We ran transition-state theory on HSE06-D3(BJ)//r²SCAN+rVV10 on the reaction Mo(PhEt)2 → Mo(PhEt)* + PhEt (with further changes of bonds; Mo(PhEt)2 = bis(ethylbenzene)molybdenum) on dehydrated surface of amorphous SiO2 bearing strained, exposed Si centers and 1.4 free OH groups per square nanometer (1.45 nm² cell, gas at 10 Pa) (remark: r2SCAN+rVV10 missed its lab check on sticking probabilities; a lower path may exist; a spin crossing wasn't calculated; one patch of a glass that a learned potential made; other bonds change too; the path was followed in a higher electronic state; the saddle may be that of another motion; the slab has a lower form) and found that its lg(r_net / s⁻¹) per site, competing pathways excluded, T = 150 °C is -4.7, its lg(r_net / s⁻¹) per site, competing pathways excluded, T = 250 °C is -4.1, its lg(r_net / s⁻¹) per site, competing pathways excluded, T = 350 °C is -3.6 and its lg(r_net / s⁻¹) per site, competing pathways excluded, T = 450 °C is -3.2.
When the reaction HfCl4 → HfCl3* + Cl* at a full inhibitor layer of benzotriazole (bound by benzotriazole + OH* → C6H4N3* + H2O; 4.2 per nm²), less one molecule per cell, on amorphous HfO2 with 6.7×10¹⁴ OH/cm² (1.19 nm² cell, gas at 10 Pa) is calculated with transition-state theory on rev-vdW-DF2//r²SCAN+rVV10 (remark: not checked against measurements; from a constrained structure, not a true saddle; one patch of a glass that a learned potential made; other bonds change too; the top may be a constrained point on the way into the layer; with estimated vibrations), the log10(k_−1/s⁻¹) for the reverse step at 250 °C is 5.2.
We ran r²SCAN+rVV10 on HfCl4 adsorbed on a full inhibitor layer of butyltrihydroxysilane (bound by Si(nBu)(OH)3 → SiC4H11O3* + ½ H2; 5.1 per nm²), less one molecule per cell, on clean (0001) surface of ruthenium (1.57 nm² cell) (remark: not checked against measurements; it binds more strongly between the inhibitors; the reference layer relaxed to a lower form) and found that its molecular E_ads, negative for exothermic adsorption is -0.47 eV.
We ran optB88-vdW//r²SCAN+rVV10 on the reaction [C4H7O]* + MoF6 → F* + [C4H7O]MoF5* at a full inhibitor layer of butanal (bound by butanal → C4H7O* + ½ H2; 4.0 per nm²) on bare W(110) (1.48 nm² cell) (remark: not checked against measurements; the top may be a constrained point on the way into the layer) and found that its ΔETS (vs. separated reactants) is -0.44 eV.
We ran transition-state theory on optB88-vdW//r²SCAN+rVV10 on the reaction Mo(CO)6 → Mo(CO)5* + CO* at a full inhibitor layer of CF3COOH (bound by CF3COOH → C2O2F3* + ½ H2; 5.6 per nm²) on clean TiN(100) surface (1.78 nm² cell, gas at 10 Pa) (remark: not checked against measurements; a surface atom is drawn up, over an unknown barrier; from a constrained structure, not a true saddle; the final products' energy is unknown; with estimated vibrations) and found that its lg(r_net / s⁻¹) per site, competing pathways excluded, T = 150 °C is -52.5, its lg(r_net / s⁻¹) per site, competing pathways excluded, T = 250 °C is -42.8 and its lg(r_net / s⁻¹) per site, competing pathways excluded, T = 350 °C is -36.2.
When the reaction Ru(C6H6)(chd) → C12H13Ru* + H* (by C-H scission; Ru(C6H6)(chd) = (benzene)(1,3-cyclohexadiene)ruthenium) at a full inhibitor layer of aniline (bound by aniline → C6H6N* + ½ H2; 5.4 per nm²), less one molecule per cell, on clean (111) surface of copper (1.48 nm² cell, gas at 10 Pa) is calculated with transition-state theory on r²SCAN+rVV10 (remark: not checked against measurements; a higher saddle may lie on the way; a surface atom is drawn up, over an unknown barrier; an unconfirmed saddle; assumes that the H is carried off; with estimated vibrations), the lg(r_net / s⁻¹) per site, competing pathways excluded, T = 150 °C is -36.9, the lg(r_net / s⁻¹) per site, competing pathways excluded, T = 250 °C is -29.9 and the lg(r_net / s⁻¹) per site, competing pathways excluded, T = 350 °C is -25.2.